First-principles data

crystal & symmetry & case & theory & remark & result \\
\hline
MgIn2HfO6 & R-3 & -1% uniaxial strain along [1-100] & DFT (r2SCAN) & - & energy relative to the unstrained structure 0.911 meV/atom; longitudinal stress in uniaxial tension (+) or compression (−) -2.158 GPa \\
GaIn5P6 & P3m1, #156 & -1% (0001) biaxial strain & DFT (PBEsol) & - & energy relative to the unstrained structure 2.221 meV/atom; average in-plane stress (σ_xx + σ_yy)/2 (tensile > 0) -1.464 GPa \\
Rb2LiAuH6 & I4/mmm & +1% uniaxial strain along [100] & DFT (PBEsol) & - & energy relative to the unstrained structure 0.085 meV/atom; longitudinal stress in uniaxial tension (+) or compression (−) 0.281 GPa \\
body-centered cubic Ag & - & +2.4% uniaxial strain parallel to [001] & DFT-LDA & doubtful & energy relative to the unstrained structure -2.995 meV/atom \\